## NaLi2LaP2(11-20) surface (space group P-3m1), thickness t = 8.6 Å
DFT (PBEsol) results
calculated smallest direct gap: 1.169 eV

## Ca2Y4HfTiP8 (space group C2/m)
GAM results
volume: 21.2 Å³/atom

## ordered TaAs1.5P0.5 (space group C2/m), Sb at the As position (Sb_As) (8-fold site), 1 of 18 replaced
r2SCAN+SOC results
density of states within about 0.4 eV of the Fermi level: 0.126 states/eV per atom

## Hf4VN4 (space group I4/m)
hybrid DFT (HSE06) results
remark: doubtful: it includes the strain energy of another functional's geometry
formation energy: -1.50 eV/atom

## NbO-type molybdenum mononitride, F at the N position (F_N), 1 of 12 replaced
MS-B86bl results
remark: doubtful: it includes the strain energy of another functional's geometry
substitution energy: -2.14 eV

## La2SnGe2 (space group P4/mbm), Pb at the Sn position (Pb_Sn), 1 of 6 replaced
rMS-RPBEl results
density of states within about 0.4 eV of the Fermi level: 0.444 states/eV per atom

## Mg4IrCu (space group I422), Pb at the Mg position (Pb_Mg), 1 of 32 replaced
DFT (PBEsol) results
density of states within about 0.4 eV of the Fermi level: 0.314 states/eV per atom

## ordered VW0.5Mo0.5S4 (space group P3m1), neutral native vanadium interstitial, supercell of 36 atoms
rVV10 results
density of states within about 0.4 eV of the Fermi level: 0.445 states/eV per atom
spin polarisation near the Fermi level: -10.02 %
net spin moment of the cell: 4.326 μB
largest spin moment on one atom: 1.625 μB

## CaRuGa2(11-20) surface (space group R-3m), thickness t = 8.4 Å
DFT (r2SCAN) results
mean distance to the nearest neighbour: 2.615 Å
distance between the film's outermost nuclei: 6.824 Å
shortest distance between two atoms: 2.410 Å

## La4As2SbBi (space group P2/m), neutral interstitial H atom (H_i), supercell of 32 atoms
DFT (r2SCAN) results
largest shift of a host atom: 0.178 Å

## Ba2ZnH6 (space group Fmmm)
DFT (PBEsol) results
remark: doubtful: it relaxed to a cell whose proportions differ from the given one's by over 8%
volume: 13.0 Å³/atom

## Ti4PtZn (space group P4/mmm), (110) surface, 8.8 Å film
r2SCAN+SOC results
surface energy: 2.05 J/m2

## Ni2Cu3Al3(10-10) surface (space group P-62m), thickness t = 16.8 Å
HSEsol results
work function: 4.63 eV

## Hf3Si, film, in (100) orientation,, approx. thickness 11 Å, Mn instead of the outermost Hf
hybrid DFT (HSE06) results
density of states within about 0.2 eV of the Fermi level: 0.437 states/eV per atom
spin polarisation near the Fermi level: -7.08 %
largest spin moment on one atom: 4.248 μB

## Mg6MnGa2, (10-10) film, about 14 Å thick (on the ordered crystal's own axes)
DFT (PBEsol) results
remark: not the ground state
work function: 3.87 eV

## chalcopyrite-type zinc silicon diphosphide, Ru at the Zn position (Ru_Zn), doped with 6.25% ruthenium
r2SCAN+rVV10 results
net spin moment of the cell: 2 μB
largest spin moment on one atom: 0.791 μB

## V2Ru(010) surface (space group Cmcm), thickness t = 12.6 Å
DFT (PBEsol) results
density of states within about 0.2 eV of the Fermi level: 0.893 states/eV per atom

## TaAg3Pt5 (space group Imm2)
DFT (PBEsol) results
remark: doubtful: the cell and its end members may not have kept one structure
energy of mixing from TaPt8 and TaAg8 in the I4/mmm structure: -38.56 meV/atom

## Ta3Nb2C2N3 (space group P3m1), neutral N vacancy (next to 6 Ta), 40-atom cell, from the pure elements
DFT (r2SCAN) results
formation energy: 3.72 eV

## CsAuTeSe2(001) surface (space group C2/c), thickness t = 14.5 Å
PET-OMat-S (machine-learned potential) results
surface energy: 0.06 J/m2

## ZrNiSi(11-20) surface (space group P63mc), thickness t = 8.0 Å
HSE12s results
remark: doubtful: it includes the strain energy of another functional's geometry
surface energy: 2.44 J/m2

## Au3Ag3Al2 (space group P-62m), Cu at the Au position (Cu_Au), 1 of 9 replaced
hybrid DFT (HSE06) results
substitution energy: 0.38 eV

## Pb3Sn3SeTe5 (space group P2/m), neutral vacancy on the Pb sublattice (V_Pb) (next to 2 Se and 4 Te), relative to the pure elements, supercell of 24 atoms
LDA+SOC results
remark: doubtful: it includes the strain energy of another functional's geometry
formation energy: 1.44 eV

## Ta4V2Si5 (space group C2/c), Ge at the Si position (Ge_Si) (next to 3 Si, 5 Ta and 2 V), 1 of 20 replaced
DFT (r2SCAN) results
lattice constant a: 9.272 Å
lattice constant b: 16.38 Å
lattice constant c: 4.963 Å
mean distance from the doped site to its 10 nearest neighbours: 2.672 Å
change in volume per atom: 0.339 %